Simulation summary

Crystal & System & Functional & Remark & Result \\
\hline
C$_{6}$H$_{9}$N$_{3}$O$_{2}$ in water & singlet, protonated at amine N and ring N; ligand, in any protonation state: L-histidinate & B3LYP-D4/C-PCM with 12 explicit outer waters & - & average number of H-bonds donated to outer-shell waters 3.3; average number of H-bonds accepted from outer-shell waters 5 \\
bare Cu(111) & reaction PhCOOH → C7H5O2* + H* (by C-H scission; PhCOOH = benzoic acid), 0.88 nm² cell & r²SCAN+rVV10 & - & q$_{Bader}$ of the reacting Cu atom at the transition state 0.18 e; q$_{Bader}$ of the reacting C atom at the transition state -0.18 e; q$_{Bader}$ of the reacting H atom at the transition state -0.09 e \\
the aqueous cleavage of the Si-N bond of Si(NHSiH3)2(OH)-NHSiH3 (a cluster model of silicon nitride) by H2F3⁻ & 3 further explicit waters, etchant at 1 mol/L, associative path & r²SCAN-D4/SMD//B3LYP-D4 & this method missed its lab check; ωB97M-V's Si-N barriers are far below those from measured etch rates & Δ‡G at 25 °C (greatest increase from the reactants or any preceding local minimum) 35.8 kJ/mol; log10(k$_{Eyring}$/s⁻¹) per bond at 25 °C with 1 mol/L etchant 6.5 \\
cubic In$_{2}$O$_{3}$ & niobium substituting for indium (Nb$_{\mathrm{In}}$), In(C2) site, q = +2, without phonon-carrier scattering, n$_{def}$ = 1e20 cm⁻³ & r²SCAN + T-matrix and Boltzmann transport & this method missed its lab check on dopants that give free carriers; the defect's scattering is probably a little low & average phonon-defect scattering rate at 0.5 THz 0.021 ns⁻¹; average phonon-defect scattering rate at 1 THz 0.33 ns⁻¹; average phonon-defect scattering rate at 1.5 THz 1.7 ns⁻¹; average phonon-defect scattering rate at 2 THz 6.0 ns⁻¹; average phonon-defect scattering rate at 3 THz 41 ns⁻¹; average phonon-defect scattering rate at 4 THz 53 ns⁻¹ \\
aqueous cleavage of the B-O bond of [B(OH)3-OSiH3]⁻ (a cluster model of borosilicate glass) by H3PO4 & dissociative reaction path, 1 M etchant, 3 added explicit waters & ωB97M-V/C-PCM//B3LYP-D4 & this method missed its lab check; the change with temperature is unreliable & log10(k$_{Eyring}$/s⁻¹) per bond at 80 °C with 1 mol/L etchant 6.9; log10(k$_{Eyring}$/s⁻¹) per bond at 160 °C with 1 mol/L etchant 7.9 \\
2H-MoSe$_{2}$ & zirconium substituting for molybdenum (Zr$_{\mathrm{Mo}}$) & r²SCAN+rVV10 & the spin is unsure & unpaired electron count at charge -1 1; unpaired electron count at charge -2 0.0; local magnetic moment on the Zr atom in charge state -1, within its PAW sphere 0.07 Bohr magnetons \\
Si-I & carbon interstitial (C$_{\mathrm{i}}$), charge +1, spin 1/2, about C2v symmetry, nucleus: Si with 4 Si at 2.34 to 2.36 Å, 6.77 Å from the atom with the most spin, mean of 4 alike & PBEsol on HSE06 geometries & another electronic state than HSE06's; the isotropic part lacks core polarization & isotropic part of the ²⁹Si hyperfine tensor -2.17 MHz; anisotropic part b of the silicon-29 hyperfine interaction (where A∥ = a + 2b) 0.05 MHz \\
cyclo[C(C(CH$_{3}$)$_{2}$)CH(O)CHC(CH$_{2}$)CHCH]/Ru(0001) adsorption system & - & rev-vdW-DF2 & this method missed its lab check & energy of formation from CH$_{4}$(g), H$_{2}$O(g) and H$_{2}$(g) 7.23 eV \\